Calculated properties

According to RPBE//rev-vdW-DF2, NH2NH on Ru(10-15) precovered with C10H14 (p-cymene) at 0.6 per nm² (1.69 nm² cell, cymene: p-cymene) (remark: the same calculation in rev-vdW-DF2 missed its lab check on clean surfaces; the search may have missed a lower arrangement of the layer) has a formation energy (against NH3(g) and H2(g)) of 1.43 eV.
According to PBEsol, diffusion of the pair of substitutional S and a vacancy on Si sites along the Σ5 (210)[001] symmetric tilt grain boundary in fluorite NiSi2 (remark: not checked against measurements) has a migration barrier (along [001]) of 1.66 eV, a migration barrier (along [1-20]) of 1.66 eV, a migration barrier in the easiest direction minus the bulk's of 0.26 eV and a migration barrier in the easiest direction minus the bulk's, plus the segregation energy of -0.62 eV.
At the HSE06 ΔSCF on r²SCAN geometries level, the La-La pair (La_Al–La_Al) in sapphire (aluminum(III) oxide) (charge 0, atom: O with 4 Al at 1.89 to 2.12 Å and 1 La at 2.85 Å, 2.8 Å from the defect) (remark: such values missed their lab check) shows a core-level O 1s binding-energy shift (relative to the perfect crystal) of 0.29 eV.
At the r²SCAN on HSE06 geometries level, Si on Al's site next to a vacancy of Al in wurtzite AlN [P63mc] (charge +1, spin 3/2, about C1 symmetry, nucleus: Al with 4 N at 1.87 to 1.89 Å, 1.87 Å from the atom with the most spin) (remark: the ground state is unsure; the isotropic part lacks core polarization) shows an isotropic ²⁷Al hyperfine coupling a of -9.89 MHz and an axial ²⁷Al hyperfine coupling b (A∥ = a + 2b) of 0.31 MHz.